Computed values

Crystal	System	Method	Remark	Result
dehydrated amorphous SiO₂ surface exposing strained silicon atoms and bearing 1.4 free OH groups per square nanometer	O atom (in C6H15O3Si; bonded to C and Si; one of 2 alike) of reacted Si(OEt)4 (split into C6H15O3Si (on O) and C2H5O (on Si)), coverage 0.69 per nm²	HSE06 ΔSCF on r2SCAN+rVV10 geometries	its lab check passed, but had no case like this; one small patch, and a learned potential made the glass; the surface is metastable, as it has a lower form; other products may be lower	O 1s XPS peak position on a binding-energy scale zeroed at the adsorbate-free surface's vacuum level and calibrated with one measured line 537.64 eV; oxygen 1s core-electron binding energy shift (ΔCEBE) from the same level in the substrate -0.52 eV
aminated m-HfO₂(001) with 3.8 bridging NH₂/nm² and 3.8 bridging OH/nm²	surface O atom (bonded to 2 Hf; accepting an H bond from O; 0.4 Å below the surface's top heavy atom; one of 4 alike)	PBEsol ΔSCF on r2SCAN+rVV10 geometries	its lab check passed, but had no case like this; the surface is metastable, as it has a lower form	oxygen 1s ionisation energy referred to the vacuum level and calibrated against one measured line 534.24 eV; oxygen 1s core-electron binding energy shift (ΔCEBE) from the same level in the substrate -0.57 eV
clean α-Al₂O₃(0001)	O atom (bonded to C, and to Al of the surface; one of 2 alike) of intact adsorbed CoCp(CO)2, coverage 0.73 per nm²	PBEsol ΔSCF on r2SCAN+rVV10 geometries	its lab check passed, but had no case like this; less sure, as electrons probably drifted into a level that the hole pulls down	O 1s XPS peak position on a binding-energy scale zeroed at the adsorbate-free surface's vacuum level and calibrated with one measured line 539.84 eV; oxygen 1s core-electron binding energy shift (ΔCEBE) from the same level in the substrate 4.37 eV